Calculated properties

Crystal	Space group	System	Method	Remark	Result
potassium lithium thallium antimonide KLiTlSb	R3m, #160	(11-20) face, 9.4 Å thin film	N12	doubtful: it includes the strain energy of another functional's geometry	E_surf 0.3 J m-2
InAl2NAs2	P3m1, #156	(11-20) face, 7.7 Å thin film	TASK	-	theoretical min. direct gap 1.826 eV
iron disilicide	P4/mmm, #123	(001) face, 20.4 Å thin film	LDA	-	electronic density of states near the Fermi level (within about 0.2 eV) 0.461 states/eV per atom
Hg2B23P10As10Sb5	P1	close pair	r2SCAN	-	d_min(Hg–Hg) 2.893 Å
Sn2BN	P21/m, #11	-	r2SCAN	-	theoretical bandgap 0.0 eV
Hg3Zn3SeTe5	Pm, #6	Cu_Hg (site 3 of 3), 1/6 substitution	r2SCAN	-	substitutional energy 0.4 eV
scandium iron telluride Sc4FeTe	C2/c, #15	(001) face, 5.1 Å thin film	PBEsol	-	electronic density of states near the Fermi level (within about 0.2 eV) 1.243 states/eV per atom
TaWS3Se	Cm, #8	-	HSE06+D3(BJ)	-	electronic density of states near the Fermi level (within about 0.4 eV) 0.341 states/eV per atom
Ni2AgCuIn2 intermetallic	P3m1, #156	-	HSE06	doubtful: it includes the strain energy of another functional's geometry	E_f 0.0 eV per atom
cesium silver bromide CsAgBr2	P4/nmm, #129	-	HSE06	-	E_f -1.3 eV per atom
magnesium tin phosphide MgSnP	P4/nmm, #129	(100) face, 8.8 Å thin film	r²SCAN+SOC	doubtful: it includes the strain energy of another functional's geometry	E_surf 0.5 J m-2
Ca4Cu intermetallic	P-421c, #114	-	SevenNet-l3i5 (machine-learned potential)	-	C44 6.23 GPa; Poisson's ratio (Hill) 0.321
Si5C7	Pm	As substituting for Si (site 5 of 5), 1 in 20	PET-OMat-S (machine-learned potential)	-	substitutional energy 1.8 eV
gallium dibromide	-	(001)-oriented film, ca. 10 Å thick	HSE06	-	valence band maximum below the vacuum level 7.3 eV
Cu3In7 intermetallic	Im-3m, #229	neutral In_Cu, 40-site supercell	PBEsol	-	electronic density of states near the Fermi level (within about 0.4 eV) 0.398 states/eV per atom
scandium titanium rhodium boride Sc2TiRh5B2	P4/mbm, #127	-	HSE06	-	electronic density of states near the Fermi level (within about 0.4 eV) 0.180 states/eV per atom
strontium lanthanum zirconium oxide SrLa2ZrO6	R3, #146	Ta_Zr, 1/4 substitution	r²SCAN+D3(BJ)-ATM	-	total magnetization of the cell 1 μB; maximum atom-resolved spin moment 0.334 μB
TiSiNbGe3	C2, #5	-	HSE06	doubtful: it includes the strain energy of another functional's geometry	E_f -0.4 eV per atom
Au3Ag7 intermetallic	C2/m, #12	(100) face, 14.4 Å thin film	LDA	doubtful: it includes the strain energy of another functional's geometry	E_surf 1.7 J m-2
LaZn5Ga7	C2	neutral Ga vacancy (next to 5 Ga, 2 La and 5 Zn), 26-atom cell, from the pure elements	LDA	doubtful: it includes the strain energy of another functional's geometry	defect formation enthalpy ΔHf 0.1 eV
Ge3Si	Pmc21, #26	(010) face, d_slab = 13.7 Å, hydrogen termination	HSE12	-	theoretical bandgap 1.5 eV
Nb8Sn intermetallic	I4/mmm, #139	(100) face, 9.8 Å thin film	WC	-	theoretical bandgap 0.0 eV
HfVCo4	F-43m	neutral Co vacancy, 24-atom cell, from the pure elements	MS-PBEl	doubtful: it includes the strain energy of another functional's geometry	defect formation enthalpy ΔHf 2.8 eV
Ta2Mo2Si2BC5	P3m1, #156	distant dopant pair	HSE12s	doubtful: it includes the strain energy of another functional's geometry	E(pair) − E(isolated defects) 0.504 eV